DFT results

CoFeC₂O₆ (space group R-3) by PBEsol → electronic DOS in a window of about ±0.2 eV centered on the Fermi energy 0.820 states/eV per atom, spin polarization near the Fermi level -100 %, largest local magnetic moment (spin contribution) 3.464 μB
Zn₃V (space group Pm-3m), -4.5% biaxial strain in the (001) plane by r2SCAN → electronic DOS in a window of about ±0.2 eV centered on the Fermi energy 0.450 states/eV per atom, average Fermi velocity 3.829 10⁵ m/s, E_strain 43.17 meV/atom, average of the two in-plane principal stresses (tension taken as positive) -12.61 GPa
WNb (space group Cmmm), at 6 GPa by revPBE → electronic DOS in a window of about ±0.2 eV centered on the Fermi energy 0.636 states/eV per atom
MnGeO2 (space group P4mm) by LDA+U → electronic DOS in a window of about ±0.2 eV centered on the Fermi energy 0.247 states/eV per atom, average Fermi velocity 4.149 10⁵ m/s, spin polarization near the Fermi level -40.15 %, largest local magnetic moment (spin contribution) 4.146 μB
BiAlSr₂O₆ (space group P4/mmm), on the lattice of Sr2ScBiO6 by vdW-DF2 (remark: doubtful) → electronic DOS in a window of about ±0.2 eV centered on the Fermi energy 0.529 states/eV per atom
Cu₃CdO₄ (space group P3m1) by r2SCAN → electronic DOS in a window of about ±0.2 eV centered on the Fermi energy 0.665 states/eV per atom, spin polarization near the Fermi level -86.29 %, largest local magnetic moment (spin contribution) 0.647 μB
Ir₃Ru₃MoTi (space group P4mm), on the lattice of TiMoRu3Ni3 by vdW-DF2 → electronic DOS in a window of about ±0.2 eV centered on the Fermi energy 0.841 states/eV per atom
lanthanum tritelluride (LaTe₃), 2D slab by PBE+D3 → electronic DOS in a window of about ±0.2 eV centered on the Fermi energy 0.260 states/eV per atom
AlAgLi₂ (space group F-43m) by r2SCAN → electronic DOS in a window of about ±0.2 eV centered on the Fermi energy 0.307 states/eV per atom, average Fermi velocity 10.49 10⁵ m/s
fcc Ir (space group Fm-3m) by r2SCAN+rVV10 → electronic DOS in a window of about ±0.2 eV centered on the Fermi energy 0.895 states/eV per atom, average Fermi velocity 8.038 10⁵ m/s
Co₃Ge₂Se₂ (space group R-3m), +2.4% uniaxial strain along [0001], other dimensions held by PBEsol → electronic DOS in a window of about ±0.2 eV centered on the Fermi energy 0.682 states/eV per atom, E_strain 5.000 meV/atom, tension-positive uniaxial stress 4.447 GPa
NbFeCaSrO₆ (space group F-43m) by AM05 (remark: not the ground state) → electronic DOS in a window of about ±0.2 eV centered on the Fermi energy 0.246 states/eV per atom, spin polarization near the Fermi level 7.71 %, largest local magnetic moment (spin contribution) 3.793 μB
WZrS₄ (space group P-6m2), -2% biaxial strain in the (0001) plane by PBEsol (remark: doubtful: the average over energy may be far from the value at the Fermi level itself, and can even change the other way) → electronic DOS in a window of about ±0.2 eV centered on the Fermi energy 0.160 states/eV per atom
HfNb2CN2 (space group Imm2) by PBE → electronic DOS in a window of about ±0.2 eV centered on the Fermi energy 0.309 states/eV per atom
Mn₂Co₃Fe₅ (space group P4/mmm) by WC → electronic DOS in a window of about ±0.2 eV centered on the Fermi energy 1.003 states/eV per atom, spin polarization near the Fermi level 1.26 %, largest local magnetic moment (spin contribution) 2.682 μB
Ni₃PtSi₄ (space group R3), -3% biaxial strain in the (0001) plane by PBE → electronic DOS in a window of about ±0.2 eV centered on the Fermi energy 0.400 states/eV per atom, E_strain 13.66 meV/atom, average of the two in-plane principal stresses (tension taken as positive) -5.859 GPa
PtRuNb₂ (space group P4/mmm) by rev-vdW-DF2 (remark: doubtful) → electronic DOS in a window of about ±0.2 eV centered on the Fermi energy 0.784 states/eV per atom
MnGaAlSe4, sheet by PBEsol → electronic DOS in a window of about ±0.2 eV centered on the Fermi energy 0.254 states/eV per atom, spin polarization near the Fermi level 24.41 %, largest local magnetic moment (spin contribution) 3.932 μB
copper monoselenide (CuSe) (space group Fm-3m) by PW91 → electronic DOS in a window of about ±0.2 eV centered on the Fermi energy 0.504 states/eV per atom, average Fermi velocity 8.422 10⁵ m/s
Ge₃Sn (space group P6₃mc) by PBE (remark: doubtful) → electronic DOS in a window of about ±0.2 eV centered on the Fermi energy 0.051 states/eV per atom
tungsten mononitride (WN) (space group I4/mmm) by LDA → electronic DOS in a window of about ±0.2 eV centered on the Fermi energy 0.398 states/eV per atom
CoPt2NiAl4 (space group I4mm) by WC → electronic DOS in a window of about ±0.2 eV centered on the Fermi energy 0.429 states/eV per atom, spin polarization near the Fermi level 10.39 %, largest local magnetic moment (spin contribution) 0.489 μB
InPbRbP₂ (space group P-4m2) by PBE+D3 → electronic DOS in a window of about ±0.2 eV centered on the Fermi energy 0.338 states/eV per atom
copper (Cu) by r2SCAN → electronic DOS in a window of about ±0.2 eV centered on the Fermi energy 0.283 states/eV per atom, average Fermi velocity 11.51 10⁵ m/s